Simulation summary

We ran HSE06 on Ga3 In5 P6 Sb2 (Fmm2) and found that its theoretical largest eigenvalue gap in the neighborhood of the Fermi level is 1.070 eV and its theoretical HOMO-LUMO gap is 1.070 eV. When the (100) surface of BaIrSnGe (P4/nmm) (10.5 Å film) is calculated with HSE06, the theoretical electronic band gap is 0.00 eV. We ran PET-OMat-S (machine-learned potential) on V_Te⁰ in Al2 Mg2 Se3 Te2 (P-3m1) (63-atom cell, from the pure elements) (remark: doubtful: it includes the strain energy of another functional's geometry) and found that its energy of formation is 2.49 eV. When the (001) surface of Sr4Au2N (I4/mmm) (15.7 Å film) is calculated with PBEsol (remark: doubtful), the electronic density of states near the Fermi level (within about 0.2 eV) is 0.505 states/eV per atom.